A surface Ru atom (bonded to O and 9 Ru, and to In of the adsorbate; 1.2 Å below the adsorbate-free surface's top heavy atom; one of 3 alike) beside intact adsorbed InMe3 on Ru(0001), with a quarter layer of O in hcp hollows (2×2) (coverage 0.99 per nm²) was studied in r2SCAN ΔSCF on r2SCAN+rVV10 geometries (remark: its lab check passed, but had no case like this; at best metastable, as a reacted form is lower), where its core-level Ru 3d5/2 binding energy (from the Fermi level, calibrated to one measured line) equals 280.06 eV, its core-level Ru 3d5/2 binding-energy shift (relative to the substrate's own line) equals 0.07 eV, its initial-state part of the Ru 3d5/2 shift (relative to the substrate's own line) equals 0.13 eV and its final-state (screening) part of the Ru 3d5/2 shift (relative to the substrate's own line) equals -0.06 eV.